At the TPSSh level, Ca<sub>Sr</sub> in monoclinic strontium tungsten oxide (SrWO<sub>4</sub>) (C2/c) (substitution level 1/4) shows a computed widest gap near the Fermi level of 5.336 eV and a computed gap between filled and empty levels of 5.336 eV. At the r2SCAN level, the (100) surface plane of tetragonal Hf<sub>2</sub>IrCo<sub>2</sub> (P4/mbm) (d<sub>slab</sub> = 9.9 Å) shows a work function of 3.33 eV. At the rVV10 level, a (010) film of HfAuN (about 10 Å thick (on the ordered crystal's own axes), with Hg for the outermost Au) shows a work function of 4.13 eV. At the rev-vdW-DF2 level, tetragonal magnesium dicarbide (MgC<sub>2</sub>) (P4<sub>2</sub>/mnm) shows a computed band gap of 2.61 eV. At the HSE12 level, the (311) surface plane of fluorite-type PtIn<sub>2</sub> (d<sub>slab</sub> = 9.6 Å) shows a computed band gap of 0.00 eV. According to PET-OMat-S (machine-learned potential), tetragonal V<sub>4</sub>Cr<sub>5</sub> (I4/mmm) has a formation energy of -0.05 eV/atom. According to HSE06, the (11-20) surface plane of trigonal RbKZn<sub>2</sub>P<sub>2</sub> (P-3m1) (d<sub>slab</sub> = 8.1 Å) has a computed smallest direct gap of 1.996 eV. According to HISS, a sheet of ZrS2 (R-3m) (2 layers) has a computed smallest direct gap of 3.079 eV and a hole mass (harmonic mean over directions) of 0.285 m_e. At the BEEF-vdW level, the (101) surface plane of tetragonal Rh<sub>2</sub>AgSn<sub>2</sub> (P4/mbm) (d<sub>slab</sub> = 11.4 Å) (remark: doubtful: it includes the strain energy of another functional's geometry) shows a surface energy of 1.10 J/m2. According to PET-OMat-S (machine-learned potential), Cu<sub>Pd</sub>[0] (site 2 of 5) in tetragonal Pd<sub>12</sub>CuSn<sub>3</sub> (P4/mmm) (supercell size: 32 atoms, reference: pure elements) has a formation energy of 0.45 eV. At the r2SCAN level, the (110) surface plane of L21 ZrNi<sub>2</sub>In (d<sub>slab</sub> = 6.6 Å) shows a computed band gap of 0.00 eV. At the r2SCAN level, Ir5AuZn6 (Immm) shows a density of states within about 0.4 eV of the Fermi level of 0.463 states/eV per atom. At the PBEsol level, tetragonal Ti<sub>2</sub>Co<sub>8</sub>CuNi (P-4m2) shows a density of states within about 0.4 eV of the Fermi level of 1.290 states/eV per atom, a spin polarisation near the Fermi level of -55.96 %, a largest spin moment on one atom of 1.258 μB and an energy of mixing from TiCo4Cu and TiCo4Ni in the F-43m structure of -0.378 meV/atom. At the HISS level, the (001) surface plane of orthorhombic ZrNiSi<sub>2</sub> (Cmcm) (d<sub>slab</sub> = 9.6 Å) shows a computed band gap of 0.00 eV. According to PBEsol, a two-dimensional (2D) nanosheet of HfZrNbS<sub>6</sub> has a work function of 5.50 eV. According to HSE06, Ba3CaLa2Nb2O12 (Pm) has a computed band gap of 4.72 eV.